Computed values

Within r²SCAN, Ga_In in bixbyite indium oxide (space group Ia3̄) (at the 8a Wyckoff position with 6 O nearest neighbours, average distance 2.18 Å) (remark: this charge state isn't settled) is found to have a distance from the Ga atom to its nearest neighbour, O (charge +2) of 1.90 Å, a displacement of the Ga atom from the lattice site (charge +2) of 0.28 Å, a distance from the Ga atom to its nearest neighbour, O (charge +1) of 2.00 Å and a displacement of the Ga atom from the lattice site (charge +1) of 0.09 Å.

Within DD-RSH-CAM, Ga on Hf's site in HfZrO4 (space group P-1) (an ordered alloy) (remark: this charge state isn't settled) is found to have a distance from the Ga atom to its nearest neighbour, O (charge -3) of 2.08 Å and a displacement of the Ga atom from the lattice site (charge -3) of 0.18 Å.

Within r²SCAN, Ga_Hf in zircon-type hafnium silicate is found to have a distance from the Ga atom to its nearest neighbour, O (charge +1) of 1.94 Å, a displacement of the Ga atom from the lattice site (charge +1) of 0.39 Å, a distance from the Ga atom to its nearest neighbour, O (charge 0) of 1.97 Å, a displacement of the Ga atom from the lattice site (charge 0) of 0.26 Å, a distance from the Ga atom to its nearest neighbour, O (charge -2) of 2.18 Å and a displacement of the Ga atom from the lattice site (charge -2) of 0.00 Å.

Within HSE, Ga on Zr's site in Pb2ZrTiO6 (space group R3m) is found to have a distance from the Ga atom to its nearest neighbour, O (charge +1) of 1.85 Å, a displacement of the Ga atom from the lattice site (charge +1) of 0.38 Å, a distance from the Ga atom to its nearest neighbour, O (charge -1) of 1.92 Å and a displacement of the Ga atom from the lattice site (charge -1) of 0.10 Å.

Ga on Ce's site in ceria (CeO2) (space group Fm-3m) was studied in HSE, where its distance from the Ga atom to its nearest neighbour, O (charge +3) equals 1.90 Å, its displacement of the Ga atom from the lattice site (charge +3) equals 0.94 Å, its distance from the Ga atom to its nearest neighbour, O (charge +2) equals 1.91 Å, its displacement of the Ga atom from the lattice site (charge +2) equals 0.86 Å, its distance from the Ga atom to its nearest neighbour, O (charge +1) equals 1.94 Å and its displacement of the Ga atom from the lattice site (charge +1) equals 0.71 Å.

Ga on Y's site in rhombohedral YOF (space group R-3m) was studied in r²SCAN (remark: this charge state isn't settled), where its distance from the Ga atom to its nearest neighbour, O (charge +3) equals 1.84 Å, its displacement of the Ga atom from the lattice site (charge +3) equals 0.67 Å, its distance from the Ga atom to its nearest neighbour, O (charge +2) equals 1.88 Å, its displacement of the Ga atom from the lattice site (charge +2) equals 0.53 Å, its distance from the Ga atom to its nearest neighbour, O (charge +1) equals 1.86 Å and its displacement of the Ga atom from the lattice site (charge +1) equals 0.42 Å.